Calculated properties

Ni2Co (space group C2/m), uniaxial strain ε = -2% along [010] | PBEsol+DMFT | largest persistent d-electron local moment in the paramagnet: 1.048 μ_B | maximum short-time (τ = 0) d-shell moment: 1.680 μ_B | m*/m_band: 2.406
NiCo5 (space group Cmmm), uniaxial strain ε = +1.6% along [100] | PBEsol+SOC | electronic DOS in a window of about ±0.2 eV centered on the Fermi energy: 1.155 states/eV per atom | maximum site-projected spin moment: 1.674 μ_B | maximum on-site orbital magnetic moment (absolute value): 0.074 μ_B
La5Bi3 (space group P63/mcm) | GGA-PBEsol | V/N: 33.0 Å³ per atom
Fe3AlInSi3 (space group P-1), +1% biaxial strain in the (001) plane | GW (G0W0 from HSE06) (remark: doubtful) | calculated bandgap energy: 1.06 eV
AgTlBr2Cl2 (space group Cm) | r²SCAN (remark: doubtful) | direction-averaged hole mass m_h (harmonic mean): 1.561 m₀
TiMo4Al (space group C2/m), +0.75% uniaxial strain along [001] | r²SCAN | electronic DOS in a window of about ±0.2 eV centered on the Fermi energy: 0.771 states/eV per atom | strain-induced change in total energy: 0.635 meV atom⁻¹ | uniaxial stress σ (positive in tension): 1.877 GPa
stillwellite-type CaBPO5 | MACE-MPA-0 (machine-learned potential) | lowest optical phonon frequency at Γ (imaginary shown as negative): -119.6 cm⁻¹
Al3InP3As (space group P3m1), cell parameters taken from GaAl3P3As | HSE06 | bulk modulus K: 103 GPa
Ba3SiO (space group Imma) | r²SCAN (remark: doubtful: the gap is so narrow that the bands may be inverted) | electron band mass: 0.19 m₀
Cd3STe2 (space group Imm2) | LDA | electron band mass: 0.06 m₀
La4SeS3O4 (space group Cm) | HSE06@PBE | calculated lowest direct band-gap energy E_dir: 2.810 eV
Ni2Co2PtSi10 (space group R3m), at a pressure of 3 GPa | r²SCAN | electronic DOS in a window of about ±0.4 eV centered on the Fermi energy: 0.192 states/eV per atom